First-principles data

DFT (r2SCAN) predicts that the (100) surface of BaAu3Ge (I4mm) (4.7 Å film) has a calculated Eg of 0.00 eV. In the lab, bulk Ta2Si (I4/mcm) shows a band gap of 0 eV (metallic, no gap). DFT (PBEsol) predicts that the (100) surface of Ta2Si (I4/mcm) (12.3 Å film) has a calculated Eg of 0.00 eV. HISS+SOC predicts that the (001) surface of Li3Ba2NbN4 (C2/c) (9.6 Å film) has a calculated Eg of 2.66 eV. HISS predicts that a HfTi₂GeO₈(010) slab (Immm) (9.7 Å thin film) has a calculated Eg of 3.84 eV. DFT (r2SCAN) predicts that the (110) surface of YLuS3 (Cmcm) (3.6 Å film) has a calculated Eg of 1.31 eV. DFT (PBEsol) predicts that a Sc₄PdIn₃(110) slab (P4/mmm) (7.0 Å thin film) has a calculated Eg of 0.00 eV. DFT (r2SCAN) predicts that the (101) surface of RhAu4 (I4/m) (10.2 Å film) has a calculated Eg of 0.00 eV. hybrid DFT (HSE06) gives a Pd₇GaAs₂(100) slab (I4/mmm) (5.9 Å thin film) a calculated Eg of 0.00 eV. PBEsol+SOC predicts that americium(III) oxychloride (P4/nmm) (remark: doubtful) has a calculated Eg of 0.00 eV. hybrid DFT (HSE06) predicts that an IrBiSb(100) slab (P2₁/c) (12.2 Å thin film) has a calculated Eg of 0.00 eV. DFT (PBEsol) predicts that SrCaSi (F4̄3m) has a calculated Eg of 0.35 eV. hybrid DFT (HSE06) gives the (010) surface of PtSbAs (P21/c) (9.4 Å film) a calculated Eg of 0.00 eV. GAM gives a CsKO(001) slab (C2/m) (20.3 Å thin film) a calculated Eg of 0.37 eV. HSE12s predicts that Zr₂WVC₄ (R3m) has a calculated Eg of 0.00 eV. PBEsol+DMFT predicts that Ag₄CuNiAl₂Te₈ (C2) has a calculated Eg of 0.00 eV. hybrid DFT (HSE06) gives a TiTaMoIr(110) slab (F4̄3m) (8.9 Å thin film) a calculated Eg of 0.00 eV.